{"compound": "tetragonal Bi2TeY", "space_group": "P4/nmm", "method": "r2SCAN+rVV10", "formation enthalpy [eV/atom]": -0.8}